{"formula": "gas-phase protolysis W((CH3)3CN)2(N(CH3)2)2 + HCOOH → W((CH3)3CN)2(N(CH3)2)(HCOO) + HN(CH3)2", "xc": "PW6B95-D3(BJ)//ωB97X-D3(BJ)", "remark": "the same calculation in ωB97M-V missed its lab check on activation energies; a lower saddle may exist", "H(TS) − H(separated reactants) at 298 K on the singlet (S = 0) surface [kJ/mol]": -33.6}
{"formula": "protonolysis reaction SiHCl₃(g) + CH₃SH(g) → SiCl₃SCH₃(g) + H₂(g)", "xc": "PW6B95-D3(BJ)//ωB97X-D3(BJ)", "remark": "the same calculation in ωB97M-V missed its lab check on activation energies", "H(TS) − H(separated reactants) at 298 K on the singlet (S = 0) surface [kJ/mol]": 171.8}
{"formula": "vapor-phase conversion of GeCl₂ and SiCl₃ into GeCl and SiCl₄ by an abstraction mechanism", "xc": "PBE0-D3(BJ)//ωB97X-D3(BJ)", "remark": "the same calculation in ωB97M-V missed its lab check on activation energies", "enthalpy of activation at 298 K (doublet pathway, from separated reactants) [kJ/mol]": -39.4}
{"formula": "the gas-phase protolysis Cu(P(CH3)3)Cp + HCl → Cu(P(CH3)3)Cl + CpH", "xc": "r²SCAN-D4//ωB97X-D3(BJ)", "remark": "the same calculation in ωB97M-V missed its lab check on activation energies", "H(TS) − H(separated reactants) at 298 K on the singlet (S = 0) surface [kJ/mol]": -7.5}
{"formula": "protonolysis reaction Ta(CH₃)₃ClI(g) + HI(g) → Ta(CH₃)₃I₂(g) + HCl(g)", "xc": "r²SCAN-D4//ωB97X-D3(BJ)", "remark": "the same calculation in ωB97M-V missed its lab check on activation energies", "H(TS) − H(separated reactants) at 298 K on the singlet (S = 0) surface [kJ/mol]": 48.9}
{"formula": "gas-phase reaction Sb(N(CH₃)₂)3 + Si₂H₆ → SbH(N(CH₃)₂)2 + CH₃N(CH₃)SiH₂SiH₃", "xc": "PBE0-D3(BJ)//ωB97X-D3(BJ)", "remark": "not checked against measurements", "H(TS) − H(separated reactants) at 298 K on the singlet (S = 0) surface [kJ/mol]": 41.6}
{"formula": "gas-phase oxidative addition of SiH₂Cl₂ to Pt(CH₃)₂(CO)₂ to form Pt(SiH₂Cl)(CH₃)₂Cl(CO)₂", "xc": "PW6B95-D3(BJ)//ωB97X-D3(BJ)", "remark": "the same calculation in ωB97M-V missed its lab check on activation energies; part of the path wasn't followed, so the barrier may be higher", "H(TS) − H(separated reactants) at 298 K on the singlet (S = 0) surface [kJ/mol]": 155.9}
{"formula": "gas-phase abstraction Rh(MeCp)(chd) + Br → Rh(cyclo[CH2CHCHCHCHCH])(MeCp) + HBr", "case": "chd: 1,3-cyclohexadiene", "xc": "PW6B95-D3(BJ)//ωB97X-D3(BJ)", "remark": "the same calculation in ωB97M-V missed its lab check on activation energies; the saddle lies below the separated products", "enthalpy of activation at 298 K (doublet pathway, from separated reactants) [kJ/mol]": -32.4}
{"formula": "ligand-exchange pathway from VCl₄ + SiH(CH₃)₃ to VHCl₃ + SiCl(CH₃)₃ in the gas phase", "xc": "ωB97M-V//ωB97X-D3(BJ)", "remark": "not checked against measurements", "enthalpy of activation at 298 K (doublet pathway, from separated reactants) [kJ/mol]": 72.2}
{"formula": "protonolysis reaction GeCl₄(g) + PH₃(g) → GeCl₃PH₂(g) + HCl(g)", "xc": "CCSD(T)//ωB97X-D3(BJ)", "remark": "the same calculation in ωB97M-V missed its lab check on activation energies; its basis overbinds saddles with such heavy atoms, so the barrier is probably too low", "H(TS) − H(separated reactants) at 298 K on the singlet (S = 0) surface [kJ/mol]": 155.3}
{"formula": "gas-phase silyl group transfer between Ti(CH₃)Cl₃ and SiH₂Cl₂ producing Ti(SiHCl₂)Cl₃ and CH₄", "xc": "PW6B95-D3(BJ)//ωB97X-D3(BJ)", "remark": "not checked against measurements", "H(TS) − H(separated reactants) at 298 K on the singlet (S = 0) surface [kJ/mol]": 102.8}
{"formula": "gas-phase silylation Ti(CH3)2Cp2 + Si2H6 → Ti(SiH3)(CH3)Cp2 + SiH3CH3", "xc": "PBE0-D3(BJ)//ωB97X-D3(BJ)", "remark": "not checked against measurements; part of the path wasn't followed, so the barrier may be higher", "H(TS) − H(separated reactants) at 298 K on the singlet (S = 0) surface [kJ/mol]": 178.5}